r²SCAN run on Li2BeF4 (P-3m1) finished: formation energy = -3.31 eV per atom; vs observed: Li2BeF4 (R-3): formation enthalpy = -2274 kJ/mol (298 K)
HSE06 run on Ba2CuAgBi2 (P-6m2) finished: formation energy = -0.75 eV per atom